Simulation summary

- rhombohedral SrMgNi₄Sn₂ (space group R3̄m), keeping the SrMgPd₄Sn₂ lattice: DFT-r2SCAN (remark: doubtful: a control may not isolate what it is meant to, or may not be quite as described) mean distance to the nearest neighbour 2.587 Å, mean distance from the Ni site to its first shell of neighbours 2.954 Å
- rhombohedral Sc₄AuAg₂Cd (space group R3̄m), +3% [0001] uniaxial strain, lateral dimensions fixed: DFT-r2SCAN mean distance to the nearest neighbour 2.927 Å, shortest distance from Cd to its first shell of neighbours 3.032 Å, longest distance from Cd to its first shell of neighbours 3.360 Å
- triclinic MnAu₂Ag₆ (space group P1̄), +2% [100] uniaxial strain, lateral dimensions fixed: DFT-PBEsol mean distance to the nearest neighbour 2.831 Å, shortest distance from Au to its first shell of neighbours 2.813 Å, longest distance from Au to its first shell of neighbours 2.942 Å
- orthorhombic RuIr₄Ni (space group Amm2), keeping the RuCo₄Ni lattice: DFT-PBEsol mean distance to the nearest neighbour 2.454 Å, mean distance from the Ir site to its 12 nearest neighbours 2.490 Å
- AgAuSiSSe2 (space group P21): DFT-HSE06 mean distance to the nearest neighbour 2.297 Å, lattice constant a 7.650 Å, lattice constant b 5.925 Å, lattice constant c 8.184 Å, β of the conventional cell 113.2 °, mean distance from the Au site to its 4 nearest neighbours 2.709 Å
- CoAuCuBi3 (space group P-3m1), -2.4% biaxial strain in the (11-20) plane, other dimensions held: DFT-r2SCAN mean distance to the nearest neighbour 2.636 Å, shortest distance from Co to its first shell of neighbours 2.484 Å, longest distance from Co to its first shell of neighbours 2.742 Å
- Hf2Co6B (space group Fm-3m), +1.5% biaxial strain in the (001) plane, other dimensions held: DFT-PBEsol mean distance to the nearest neighbour 2.109 Å, shortest distance from B to its first shell of neighbours 1.948 Å, longest distance from B to its first shell of neighbours 1.961 Å
- cubic Cd₃SbCl₃ (space group Pm3̄m), keeping the Cd₃SbBr₃ lattice: DFT-r2SCAN mean distance to the nearest neighbour 2.922 Å, mean distance from the Cl site to its 4 nearest neighbours 2.922 Å